DFT results

| Formula | Space group | Case | Theory | Result |
|---|---|---|---|---|
| LaBiO2I2 | P4mm | - | HSE06+D3 | lattice constant a 4.055 Å; lattice constant c 9.454 Å; density 6.770 g/cm³; mean distance to the nearest neighbour 2.708 Å; mean distance from I to its 17 nearest neighbours 3.907 Å |
| Ta2Pt | I4/mcm | - | r2SCAN meta-GGA | lattice constant a 6.396 Å; lattice constant c 5.164 Å; density 17.51 g/cm³; mean distance to the nearest neighbour 2.690 Å; shortest distance between two atoms 2.582 Å |
| Co11Pd3 | P3m1 | Zn substituting for Co (site 9 of 11), 3.03% Zn | DFT (PBEsol) | lattice constant a 2.555 Å; lattice constant c 28.50 Å; mean distance from the doped site to its 12 nearest neighbours 2.559 Å; change in volume per atom 0.531 % |
| Ca2Cu3ZnGe4 | P-4m2 | - | r2SCAN meta-GGA | lattice constant a 4.110 Å; lattice constant c 10.41 Å |
| trirutile-type NiTa2O6 | - | scandium replacing tantalum, site fraction 1/8 | r2SCAN meta-GGA | lattice constant a 4.709 Å; lattice constant c 9.059 Å; mean distance from the doped site to its 6 nearest neighbours 2.094 Å; change in volume per atom -1.077 % |
| CaMg8Y3 intermetallic | P3m1 | - | r2SCAN meta-GGA | lattice constant a 6.091 Å; lattice constant c 9.913 Å |
| orthorhombic AgCNS | - | tin replacing silver, site fraction 1/8 | DFT (PBEsol) | lattice constant a 6.893 Å; lattice constant b 11.27 Å; lattice constant c 4.089 Å; mean distance from the doped site to its nearest neighbour 2.274 Å; change in volume per atom 0.328 % |
| TiTaNbRu3 intermetallic | P4mm | manganese replacing tantalum, site fraction 1/4 | r2SCAN meta-GGA | lattice constant a 3.091 Å; lattice constant c 9.507 Å; mean distance from the doped site to its 8 nearest neighbours 2.697 Å; change in volume per atom -1.399 % |